Computed values

| Crystal | Symmetry | Method | Average volume per atom [Å³ per atom] |
|---|---|---|---|
| Co3Pt2NiSi3 | P3m1, No. 156 | DFT-r2SCAN | 13.1 |
| TiNi2 | Fmmm | DFT-r2SCAN | 12.2 |